DFT results

HSE06 predicts that a neutral Au-on-Ag antisite in Au4AgZn2Al (R-3m) (32-atom cell) has a DOS within ~0.4 eV of EF of 0.227 states/eV per atom.
PBEsol gives neutral Ti(Mg) in magnesium silver titanium selenide MgAg2TiSe4 (I-4, no. 82) (32-atom cell, from the pure elements) a formation energy of 1.27 eV.
r²SCAN gives the (1 0 0) surface plane of Cs2OsCl5Br (I4mm, no. 107) (3.6 Å film) an ionisation energy of 5.29 eV.
r²SCAN gives the (0 1 0) surface plane of double perovskite MgLa2RhO6 (5.6 Å film) a magnetic moment per atom of 0.10 μ_B/atom.
r²SCAN predicts that the (001) surface of NiBiSe (P213) (12.3 Å film) has a DOS within ~0.2 eV of EF of 0.499 states/eV per atom.
PBEsol predicts that neutral Va(Pd) in intermetallic BaIr2PdGa4 (R-3m, no. 166) (32-atom cell) has a DOS within ~0.4 eV of EF of 0.402 states/eV per atom.
r²SCAN predicts that neutral Sb(Pd) (5-fold site) in strontium calcium palladium antimonide Sr2CaPd3Sb4 (P-4m2, no. 115) (30-atom cell) has a DOS within ~0.4 eV of EF of 0.405 states/eV per atom.
HSE06 gives the (110) surface of Rh5NiAl4 (P4/mmm) (8.4 Å film) a calculated E_gap of 0.00 eV.